Calculated properties

| formula | symmetry | functional | remark | energy of mixing from LuAg5 and LuLi5 in the C2/m structure [meV/atom] |
|---|---|---|---|---|
| Ag3Li2Lu | P-3m1 | r²SCAN | doubtful: the cell and its end members may not have kept one structure | -139.1 |